Computed values

With PBEsol, we obtain for Rh3CuGa4 (I4/mmm) an average DOS within approximately ±0.2 eV of the Fermi level of 0.304 states/eV per atom, a Hill shear modulus of 60.85 GPa, a VRH-averaged elastic modulus E of 163.9 GPa, an elastic stiffness coefficient c11 of 254.3 GPa, an elastic stiffness coefficient c12 of 127.7 GPa and an elastic stiffness coefficient c13 of 157.3 GPa.